DFT results

r²SCAN gives orthorhombic Ge4Y5 in Cmce a median phonon energy weighted by contribution to the resistivity at 77 K of 12 meV.